First-principles data

SCC-DFTB (tight binding) gives hexagonal diamond Si a polycrystalline shear modulus in the Voigt-Reuss-Hill approximation of 61.86 GPa, a Hill-averaged Young's modulus of 153.3 GPa, a stiffness matrix element C11 of 185.2 GPa, a stiffness matrix element C12 of 59.55 GPa and a stiffness matrix element C13 of 45.52 GPa. Experimentally, Si (Fd-3m) has a shear modulus of 66.2 GPa. Experimentally, Si (phase not stated) has a Young's modulus of 160 GPa (polycrystal, microscale structure).
MACE-MPA-0 (machine-learned potential) gives NbHfSi (#62) a polycrystalline shear modulus in the Voigt-Reuss-Hill approximation of 92.38 GPa, a Hill-averaged Young's modulus of 234.4 GPa, a polycrystalline Poisson's ratio ν (Hill average) of 0.269, a speed of sound (longitudinal, polycrystalline) of 5.570 km s⁻¹, a speed of sound (shear waves, polycrystal) of 3.132 km s⁻¹ and a Debye temperature (elastic) of 398.9 K.
MACE-MPA-0 (machine-learned potential) predicts that FeCo₂CSn (#123) has a polycrystalline shear modulus in the Voigt-Reuss-Hill approximation of 94.12 GPa, a Hill-averaged Young's modulus of 247.1 GPa, a stiffness matrix element C11 of 391.5 GPa, a stiffness matrix element C12 of 130.4 GPa, a stiffness matrix element C13 of 136.0 GPa and a stiffness matrix element C33 of 390.8 GPa.
PET-OMat-S (machine-learned potential) predicts that RhCuAs (#189) has a polycrystalline shear modulus in the Voigt-Reuss-Hill approximation of 14.68 GPa, a Hill-averaged Young's modulus of 42.62 GPa, a stiffness matrix element C11 of 210.8 GPa, a stiffness matrix element C12 of 147.8 GPa, a stiffness matrix element C13 of 122.6 GPa and a stiffness matrix element C33 of 147.2 GPa.